According to PET-OMAD-S (machine-learned potential), HgSnS (space group Pmn21, no. 31) has a volume per atom of 26 Å3/atom. According to PET-MAD-S 1.6 (machine-learned potential), Ga2Te5 (space group I4/m, no. 87) has a volume per atom of 32 Å3/atom. At the SevenNet-0+D3(BJ) (machine-learned potential) level, KAlGeO4 (space group I-4, no. 82) shows a volume per atom of 16 Å3/atom. At the PET-OMAD-S (machine-learned potential) level, CaIrGaAl (space group R3m, no. 160) shows a volume per atom of 21 Å3/atom.